formula	space group	case	method	result
rhombohedral KFe₃Se₂O₁₄H₆	R3̄m, #166	-	r2SCAN+U	average on-site IFC (K) 42 N/m; average on-site IFC (Fe) 265 N/m; average on-site IFC (H) 264 N/m; average on-site IFC (Se) 929 N/m; average on-site IFC (O) 316 N/m
kutnahorite (CaMnC₂O₆)	-	calculated at 600 K	r2SCAN+U	frequency at 50% cumulative lattice thermal conductivity for 100 nm grains 85 cm^-1; frequency at 90% cumulative lattice thermal conductivity for 100 nm grains 233 cm^-1
orthorhombic MoSrO₄	Cmcm, #63	n-type conduction	r2SCAN with spin–orbit coupling	thermoelectric power at 300 K and a carrier density of 1e+18 cm⁻³ -555 μV/K; thermoelectric power at 300 K and a carrier density of 1e+19 cm⁻³ -358 μV/K; thermoelectric power at 300 K and a carrier density of 1e+20 cm⁻³ -172 μV/K; thermoelectric power at 300 K and a carrier density of 1e+21 cm⁻³ -51 μV/K
rhombohedral VCr₃AlTe₈	R3m, #160	-	r2SCAN+rVV10	average volume per atom 26.9 Å³ per atom